First-principles data

Within rev-vdW-DF2//r²SCAN+rVV10, chlorotrimethylsilane adsorbed on a-SiO$_{2}$ (4.1 OH/nm²) (cell footprint 1.45 nm²) (remark: not checked against measurements; one patch of a glass that a learned potential made; the slab has a lower form) is found to have an E$_{ads}$ of the molecule (negative = bound) of -0.82 eV.
Within harmonic transition-state theory on rev-vdW-DF2, the reaction Rh(Me-amd)* + H* → Rh* + HMe-amd* on Al/Rh-terminated RhAl(110) (HMe-amd: N,N'-dimethylacetamidine, Me-amd: N,N'-dimethylacetamidinate) (remark: this method missed its lab check on barriers; the saddle is only one stage's, and another may be higher; a lower path, on which other bonds change too, may exist; DFT didn't follow the whole path) is found to have a base-10 logarithm of the per-site forward rate constant in s⁻¹ at 200 °C and unit coverages of -0.5, a base-10 logarithm of the per-site forward rate constant in s⁻¹ at 300 °C and unit coverages of 2.0, a base-10 logarithm of the per-site forward rate constant in s⁻¹ at 400 °C and unit coverages of 3.7 and a log10 k$_{b}$ (s⁻¹ per site, unit coverages) at 300 °C of 8.0.
A Ta substitutional on Hf in HfO$_{2}$ in Pca2$_{1}$, no. 29 was studied in DD-RSH-CAM (remark: this method missed its lab check on levels), where its spectral width of the emission at T = 300 K (h⁺ capture, initial q = 0) equals 0.69 eV.
Within r²SCAN + T-matrix and Boltzmann transport, a S substitutional on P in zinc-blende InP (defect charge +1, concentration 1e20 cm⁻³, carrier-phonon scattering not included) (remark: this method missed its lab check on dopants that give free carriers) is found to have a κ$_{lat}$ at 300 K with the defects modeled as pure mass disorder of 64.2 W/mK.